Calculated properties

Formula & Space group & System & Method & Remark & Result & observed \\
\hline
trigonal SnBr$_{2}$O$_{3}$S$_{2}$ & P3$_{1}$21 & - & r2SCAN+D3(BJ) & - & volume 21 Å³ per atom & - \\
TiAu4 & I4/m & +2% biaxial strain in the (001) plane, other dimensions held & r2SCAN meta-GGA & - & energy relative to the unstrained cell 13.12 meV/atom; mean in-plane stress, positive in tension 5.855 GPa & - \\
NbGe & Immm & - & BLYP & - & density of states within about 0.2 eV of the Fermi level 0.325 states/eV per atom; mean Fermi velocity 3.259 10⁵ m/s & - \\
monoclinic Ge$_{2}$Si$_{7}$C$_{3}$ & Cm & - & r2SCAN+rVV10 & doubtful: it includes the strain energy of another functional's geometry & formation energy 0.2 eV per atom & - \\
orthorhombic HgBr$_{2}$ & Cmc2$_{1}$ & at 3 GPa & GW (G0W0 from PBE) & - & calculated band gap 2.4 eV & HgBr2 (Cmc21) at ambient pressure: band gap = 3.5 eV \\
monoclinic ordered Ta$_{0.5}$Nb$_{0.5}$BiP & Pm & - & DFT (PBEsol) & - & bulk modulus 89 GPa & - \\
monoclinic ordered Sc$_{0.25}$Ga$_{0.5}$Al$_{0.25}$N & Pm & [100]–[010] shear strain: +2.25% & DFT-LDA & doubtful & hole mass (harmonic mean over directions) 0.696 m_e & - \\
orthorhombic Ag$_{2}$TiTe$_{3}$ & Cmc2$_{1}$ & - & HSE06 hybrid DFT & - & calculated smallest direct gap 0.917 eV & - \\
tetragonal SnHg$_{4}$S$_{2}$Te$_{3}$ & I4mm & - & r2SCAN meta-GGA & - & formation energy -0.1 eV per atom & - \\
Hg3Be4S3Te4 & R3m & - & PET-OMat-S (machine-learned potential) & without LO-TO splitting & highest zone-center phonon 588 cm⁻¹ & - \\
rhombohedral ordered Mg$_{0.5}$Zn$_{0.5}$O & R$\bar{3}$m & - & DFT (PBEsol) & - & energy relative to the Pmmn structure 0.97 meV/atom & - \\
tetragonal Mn$_{5}$Fe$_{2}$Pt$_{3}$ & P4/mmm & - & DFT (PBEsol) & - & density 12.63 g/cm³; mean distance to the nearest neighbour 2.515 Å; lattice constant a 2.825 Å; lattice constant c 16.01 Å; mean distance from the Pt site to its 14 nearest neighbours 2.794 Å & - \\